Simulation summary

gaseous SbHBr2⁺ (doublet, rearranged, cation of: dibromohydridoantimony) was studied in ωB97X-D3(BJ), where its harmonic normal-mode frequency no. 1 of 6 counted from the lowest equals 64 cm^-1, its harmonic normal-mode frequency no. 2 of 6 counted from the lowest equals 89 cm^-1, its harmonic normal-mode frequency no. 3 of 6 counted from the lowest equals 166 cm^-1, its harmonic normal-mode frequency no. 4 of 6 counted from the lowest equals 309 cm^-1, its harmonic normal-mode frequency no. 5 of 6 counted from the lowest equals 489 cm^-1 and its harmonic normal-mode frequency no. 6 of 6 counted from the lowest equals 2618 cm^-1. H_i in a-In-Ga-Zn-O (In:Ga:Zn = 2:3:1) (S1 (174-atom structural model)) was studied in HSE06 + transition-state theory with r2SCAN prefactors (remark: a learned potential made the glass; the activation energy is too high, to judge by measurements), where its activation energy Ea for diffusion of the defect with charge +1 between 100 and 400 °C equals 1.27 eV and its log D0 (base 10, D0 in cm²/s) from the Arrhenius relation D = D0 exp(-Ea/kT), q = +1, 100 to 400 °C equals -0.9. Within HSE06, interstitial H near the interface of Hf0.5Zr0.5O2/SiO2 on Si(001) (0.3 Å into the amorphous SiO2 from interface 4, the lower (001) face of Si against SiO2, bonded to 1 O at charge +1, bonded to 1 Si at charge -1) (remark: one site in one model; one charge is only metastable; its depth differs with its charge; this method missed its lab check; includes rebonding) is found to have an ε_vert(0→-1) − EV(Si) of 0.75 eV, an energy gained by relaxing the defect in charge state -1 from the geometry of charge state 0 of 1.02 eV and a configuration coordinate displacement ΔQ for the 0/-1 transition of 11.9 amu^½ Å. inward diffusion of H at the Al-terminated Al3Ta(110) surface (1.4 H atoms/nm², from its most stable site on the surface to that up to 2.15 Å deep) was studied in rev-vdW-DF2 (remark: not checked against measurements), where its ZPE-uncorrected overall barrier equals 0.66 eV, its zero-point energy correction to the barrier equals 0.04 eV and its frequency factor at 300 °C equals 7.3e+12 s⁻¹. The γ-line for a rigid shift of 1/2[1-10] on the (111) plane of Ge (germanium) in Fd-3m (on the shuffle plane, electron density ne = 2×10²⁰ /cm³ (free carriers)) was studied in PBEsol on r2SCAN geometries (remark: not checked against measurements), where its unstable stacking fault energy γ_usf with in-plane relaxation also allowed equals 1075 mJ/m². Al(C₂H₅)₂I on the Al/Sc-terminated (111) surface of Al₃Sc was studied in rev-vdW-DF2 (remark: an adsorbate has partly split; some starts fell apart, so it may be short-lived), where its length of the longest Al-C bond within the adsorbed species equals 2.01 Å, its longest intra-adsorbate C-C bond length equals 1.54 Å and its Al–I bond length in the adsorbate equals 3.08 Å. Within r2SCAN+rVV10, the reaction B-N + H2 → B-H + H-N of one molecule with one B-N bond in SiBCN glass (H atomic fraction 8%, model stoichiometry Si₂₈B₂₄N₅₄C₈H₁₀) (minimum over the sampled bonds of this type) (remark: barely checked against measurements; the glass is a bond-switching model; this glass's gap and easiest reactions may be those of defects; probably about 0.2 eV too low, to judge by coupled cluster on molecules) is found to have a barrier height ΔE‡ relative to the infinitely separated molecule and glass of 0.64 eV. Within transition-state theory with Eckart tunneling on PW6B95-D3(BJ)//ωB97X-D3(BJ), the gas-phase reaction MoO2Br2 + cyclo[NHSiH2NHSiH2] → MoO2(NHSiH2NHSiH2Br)Br (second reactant: a molecular model of a silazane ring of two Si; surface modeled: silicon nitride) (remark: not checked against measurements; a structure keeps a stray imaginary mode; overstated, as the saddle lies below the reactants) is found to have a log10 k at 100 °C (high-pressure limit, k in cm³ molecule⁻¹ s⁻¹) of -15.6, a log10 k at 200 °C (high-pressure limit, k in cm³ molecule⁻¹ s⁻¹) of -15.7, a log10 k at 300 °C (high-pressure limit, k in cm³ molecule⁻¹ s⁻¹) of -15.7 and a log10 k at 400 °C (high-pressure limit, k in cm³ molecule⁻¹ s⁻¹) of -15.6. the aqueous equilibrium [Au(NH3)(H2O)3]³⁺ + NH3 ⇌ [Au(NH3)2(H2O)2]³⁺ + H2O was studied in LC-ωPBE-D3(BJ)/SMD//B3LYP-D4 with no outer waters (remark: the same calculation in ωB97M-V/SMD missed its lab check; the method's mean absolute error on like measurements is 8.8 log units), where its decadic logarithm of the complexation constant at 25 °C equals 21.1. gaseous AsMe2(CF3) was studied in PBE0-D3(BJ), where its dipole moment of the molecule, μ equals 2.60 D, its highest occupied molecular orbital (HOMO) energy equals -7.45 eV, its computed HOMO/LUMO gap, ΔEH-L equals 7.12 eV, its E_ZPVE equals 232.1 kJ mol⁻¹, its standard-state entropy at 298 K equals 392 J/(mol K) and its harmonic wavenumber of the strongest infrared band equals 1142 cm^-1. the gas-phase dissociative ionization e⁻ + BMe(OtBu) → B(OtBu)⁺ (as loosely held pieces) + CH3 + 2 e⁻ was studied in B2GP-PLYP-D3(BJ)//ωB97X-D3(BJ) (remark: not checked against measurements), where its thermodynamic threshold (T = 0 K) equals 10.35 eV. A Si atom (in CH3Si; bonded to C, and to 2 Ru and Al of the surface) of reacted SiMeCl3 (split into CH3Si (on Al and Ru) and 3 × Cl (on Al and Ru)) on pristine RuAl(110) (coverage 1.00 × 10¹⁴ cm⁻²) was studied in RPBE ΔSCF on r2SCAN+rVV10 geometries (remark: not checked against measurements; other products may be lower), where its core-level Si 2p3/2 binding-energy shift (relative to Si bonded to C and 3 Cl in gaseous SiMeCl3, after adding the adsorbate-free surface's work function) equals -4.87 eV. Within PBE0-D3(BJ) on r2SCAN+rVV10 geometries, the reaction Si-O + H2O → Si-OH + H-O of one molecule with one Si-O bond in amorphous SiOCN with 11% H (modelled as Si40O40N18C10H14) (at one 1.62 Å bond picked as typical, with the attacked Si bonded to 3 O and 1 N, and the leaving O to 2 Si at an angle of 120° to the bond) (remark: barely checked against measurements; the glass is a bond-switching model; probably about 0.2 eV too low, to judge by coupled cluster on molecules; the attacked bond doesn't fully break) is found to have a barrier height ΔE‡ relative to the infinitely separated molecule and glass of 1.68 eV and an activation barrier ΔE‡ referenced to the molecule's most stable precursor state at the bond of 2.27 eV. An H atom (neighbours Zn at 1.66 Å (which has 3 O), In at 2.18 Å (5 O); nearest O at 2.35 and 2.47 Å) with the most spin in its sphere at interstitial H (charge 0; as H on metal; nearest metals Zn at 1.7 Å, In at 2.2 Å, Zn at 2.3 Å, Zn at 2.7 Å and In at 3.2 Å) in amorphous In-Zn oxide (In:Zn = 1:2) was studied in r2SCAN (remark: a learned potential made the glass; the structure isn't a minimum in HSE06; this form is never the stable one in HSE06), where its local s spin magnetization inside the PAW sphere equals 0.197 electrons. The reaction O-H* + SiH4 → O-SiH3* + H2 (first ligand exchange) on OH-terminated α-cristobalite SiO₂(101), 4.9 single SiOH/nm² (1.63 nm² surface cell) was studied in r2SCAN+rVV10, where its ΔE_ZPE of the intrinsic activation barrier (adsorbed state → TS) equals -0.07 eV, its difference in zero-point energy between the transition state and the separated reactants equals -0.03 eV, its ΔE_ZPE of adsorption, prior to reaction equals 0.04 eV and its change in zero-point energy from the separated reactants to the separated products equals -0.13 eV. hexagonal rhenium diboride in P6₃/mmc (after r2SCAN structural relaxation) was studied in r2SCAN, where its ρ₀λ product along a (constant mean free path approximation) equals 17.7 ×10⁻¹⁶ Ω m², its product of bulk resistivity and electron mean free path for current along c, with constant mean free path equals 6.33 ×10⁻¹⁶ Ω m² and its resistivity times electron mean free path (same λ for all states, from the directional mean of the conductivity) equals 11.1 ×10⁻¹⁶ Ω m².